First-principles data

1. Pt13Ag3 (Amm2), neutral Ag vacancy (next to 2 Ag and 10 Pt), 32-atom cell, Pt-rich: GAM (remark: doubtful: it includes the strain energy of another functional's geometry) formation energy E_f 1.04 eV
2. Cu2HgSnSe2Te2 (Fmm2), neutral Cu vacancy, 32-atom cell, from the pure elements: r²SCAN formation energy E_f 0.37 eV
3. Sc5NCl8 (C2/m), neutral vacancy on the Sc sublattice (VSc) (6-fold site), vs. pure elements, 28 atoms/cell: HSE06 (remark: doubtful: it includes the strain energy of another functional's geometry) formation energy E_f 1.09 eV
4. Mg2Cd3Zn3S8 (Pm), neutral vacancy on the Cd sublattice (VCd) (site 1 of 3), vs. pure elements, 32 atoms/cell: HSE06 (remark: doubtful: it includes the strain energy of another functional's geometry) formation energy E_f 4.88 eV
5. SrTe2 (Pnma), neutral vacancy on the Te sublattice (VTe) (8-fold site), Sr-rich case, periodic cell with 24 atoms: SevenNet-l3i5 (machine-learned potential) formation energy E_f -1.34 eV
6. HfSnS2 (R-3m), neutral vacancy on the Hf sublattice (VHf), vs. pure elements, 36 atoms/cell: SG4 (remark: doubtful: it includes the strain energy of another functional's geometry) formation energy E_f 3.94 eV
7. Ta2Pt2Se5Te3 (P3m1), neutral Se-on-Te antisite (SeTe) (site 2 of 3), vs. pure elements, 36 atoms/cell: rVV10 formation energy E_f -0.60 eV
8. TaWMo2N4 (C2), neutral vacancy on the Mo sublattice (VMo) (site 1 of 2), vs. pure elements, 24 atoms/cell: GGA-PBEsol formation energy E_f -1.01 eV